Computed values

PBE+D3(BJ) gives a sheet of VS2 (P-3m1) (1 layer) a cleavage energy of 0.6 J/m².
r2SCAN+D3(BJ) predicts that a sheet of BiTeCl (P63mc) (3 layers) has a cleavage energy of 0.3 J/m².
rev-vdW-DF2 predicts that a sheet of MoReS4 (Pm) (1 layer) has a cleavage energy of 0.5 J/m².
PBE+D3(BJ) predicts that a 2D sheet of tetradymite-type Sb<sub>2</sub>SeTe<sub>2</sub> (R-3m, #166) (3 layers) has a cleavage energy of 0.5 J/m².
PET-OMat-S+D3(BJ) (machine-learned potential) gives a 2D sheet of lead zinc telluride PbZnTe<sub>2</sub> (P6<sub>3</sub>mc, #186) (1 layer) a cleavage energy of 0.3 J/m².
PBE+D3(BJ) predicts that a 2D sheet of β-InSe (P6<sub>3</sub>/mmc, #194) (1 layer) has a cleavage energy of 0.3 J/m².
PBE+D3(BJ) gives a 2D sheet of VSSe (P6<sub>3</sub>mc, #186) (1 layer) (remark: doubtful) a cleavage energy of 0.6 J/m².
PBE+D3(BJ) predicts that a 2D sheet of gamma-GaSe (R3m, #160) (4 layers) has a cleavage energy of 0.3 J/m².
LDA predicts that a 2D sheet of TiSeTe (P3m1, #156) (3 layers) has a cleavage energy of 0.3 J/m².
PBE+D3(BJ) predicts that a sheet of Zr2N2ClBr (R3m) (3 layers) has a cleavage energy of 0.3 J/m².
rev-vdW-DF2 predicts that a 2D sheet of α-GeSe (Pnma, #62) (4 layers) has a cleavage energy of 0.5 J/m².
PBE+D3(BJ) predicts that a 2D sheet of MgBrI (P3m1, #156) (3 layers) has a cleavage energy of 0.2 J/m².
r2SCAN+D3(BJ) gives a 2D sheet of PAsO<sub>4</sub> (Pnma, #62) (2 layers) a cleavage energy of 1.0 J/m².
PET-OMat-S+D3(BJ) (machine-learned potential) gives a 2D sheet of antimonselite (Sb<sub>2</sub>Se<sub>3</sub>) (2 layers) a cleavage energy of 0.5 J/m².
r2SCAN+D3(BJ) gives a 2D sheet of AgP<sub>2</sub>VSe<sub>6</sub> (C2, #5) (1 layer) (remark: doubtful: the reference from which the result counts may be unsound) a cleavage energy of 0.3 J/m².
PBE+D3(BJ) gives a sheet of HfTaSe4 (C2/m) (2 layers) a cleavage energy of 0.6 J/m².